a regular Ge-Ge bond near the interface of GeO2 on Ge(001), 1.1 Å into the Ge from interface 1 by r2SCAN meta-GGA (remark: one site in one model; shallow levels aren't counted) => defect charge stable across the Ge bandgap 0.00 e
interstitial O near the interface of Al2O3 on Ge(001), 6.3 Å into the amorphous Al2O3 from interface 2, the lower (001) face of Ge against Al2O3, bonded to 1 Al + 1 O at charge 0 by HSE06 hybrid DFT (remark: one site in one model; shallow levels aren't counted) => defect charge stable across the Ge bandgap 0.00 e